formula & system & theory & remark & ΔE_seg for the lowest-energy segregation site, bulk RhAl substitutional reference (negative = attractive) [eV] \\
\hline
magnesium atom replacing rhodium at the Σ3 [1-10](112) symmetric tilt grain boundary in RhAl of CsCl type & 0.87 nm² per solute atom & PBEsol & not checked against measurements & -1.08 \\